First-principles data

Task: estimate the DFT (PBEsol) result for Hf2MnCo (I4/mmm).
Answer: net magnetization 0.04 μB per atom

Q: What does WC give for rhombohedral MnCo (R-3m) (remark: doubtful)?
A: The net magnetization is 0.04 μB per atom.